Computed values

GaAlAs2 (P-4m2) with Cd on 6.25% of the Ga sites (6.8×10²⁰ cm⁻³), ordered alloy, periodic array of neutral dopants, at the undoped r2SCAN lattice, no spin-orbit coupling / TASK on r2SCAN geometries (remark: not checked against measurements) / Γ-valley energy relative to the conduction band minimum in the undoped host: 0.160 eV / Δ(EΓ − Ec) of the Γ conduction valley on doping: 0.044 eV / energy of the conduction-band valley at fractional position 0.94 along the Γ→M line relative to the conduction-band minimum, undoped host: 0.352 eV / Δ energy of the conduction valley 0.94 of the way from Γ to M above the CBM, doped vs. undoped: 0.006 eV